Formula; Space group; System; Functional; Remark; ²⁷Al isotropic hyperfine coupling constant [MHz]; Axial part b of the aluminum-27 hyperfine interaction (A∥ = A_iso + 2b) [MHz]
AlN; -; nitrogen self-interstitial adjacent to substitutional germanium on the aluminum site (N(i)–Ge(Al)), charge +1, spin 1/2, about Cs symmetry, nucleus: Al with 4 N at 1.86 to 1.88 Å, 1.88 Å from the atom with the most spin; r2SCAN on HSE06 geometries; the isotropic part lacks core polarization; -18.0; -0.36
alpha-Al2O3; R-3c; substitutional nickel on the aluminum site (Ni(Al)), charge -1, spin 1, about C3 symmetry, nucleus: Al with 6 O at 1.83 to 2.01 Å, 2.76 Å from the atom with the most spin, mean of 3 alike; PBEsol on HSE06 geometries; the isotropic part lacks core polarization; -2.06; 0.80